Calculated properties

DFT (r2SCAN) predicts that Au4NiMg5 in No. 123 (remark: metallic, and in good metals electrons carry most of the heat) has a B/G ratio of 2.84, a longitudinal sound velocity of 3.78 km/s, a sound velocity vT (shear mode) of 1.85 km/s, a Debye velocity of 2.08 km/s, a characteristic Debye temperature Θ of 242 K and an amorphous limit of the lattice thermal conductivity of 0.64 W/m-K.
r²SCAN+rVV10 gives C8H7BaNO5 in No. 2 a B/G ratio of 2.64, a longitudinal sound velocity of 4.28 km/s, a sound velocity vT (shear mode) of 2.15 km/s, a Debye velocity of 2.41 km/s, a characteristic Debye temperature Θ of 332 K and an amorphous limit of the lattice thermal conductivity of 1.0 W/m-K.